DFT results

We ran DFT-r2SCAN on intermetallic Zn₈Ga (P3̄1m) and found that its volume per atom is 15 Å3/atom.

We ran DFT-HSE06 on Bi2InPSe3 (P3m1) and found that its calculated Eg^dir is 1.15 eV.

When lithium zinc boride (Li₂ZnB₂) (R3̄m) is calculated with DFT-r2SCAN, the calculated density is 2.81 g cm⁻³, the decomposition energy (negative if stable) is 123 meV/atom, the cohesion energy is 3.52 eV/atom and the N(EF) is 0.22 per eV per atom.

We ran phonons alone in r2SCAN, at 300 K on magnesium rhodium hydride (MgRhH) (Pmma) and found that its mean free path of conduction electrons at 300 K with the r2SCAN meta-GGA is 14.9 nm.

We ran DFT-r2SCAN on Pt2InS3 (R-3m) and found that its calculated energy gap is 0.4 eV.

We ran DFT-r2SCAN on potassium actinium tin oxide (KAcSn₂O₆) (Cm) and found that its volume per atom is 14 Å3/atom.

When rock-salt RaSe is calculated with r2SCAN+rVV10, the ΔEf is -2.3 eV/atom.

When lithium yttrium cobalt oxide (Li₃Y₂Co₉O₁₈) (C2/m) (species: O2, start: crystal) is calculated with DFT-r2SCAN, the first-step weight loss due to O₂ release is 1.0 %.

We ran DFT-r2SCAN on potassium osmium copper phosphide (KOsCuP₂) (I4̄m2) and found that its calculated density is 5.88 g cm⁻³, its cohesion energy is 4.28 eV/atom and its N(EF) is 0.533 per eV per atom.

When K2HgTe2 (Ibam) is calculated with r2SCAN+rVV10, the ΔEf is -0.9 eV/atom.

When Rb2ZrSnTe4 (C2/c) is calculated with derived from perturbation theory for the dielectric response (r2SCAN), the maximum principal-axis Born charge Z* for Zr is 6.86 e and the greatest of the three principal refractive indices is 3.15.

We ran DFT-r2SCAN on rubidium lithium fluoride (RbLi₂F₃) (I4/mmm) and found that its nuclear quadrupole resonance (NQR) frequency of lithium-7 is 0.034 MHz and its lithium-7 quadrupolar coupling is 0.068 MHz.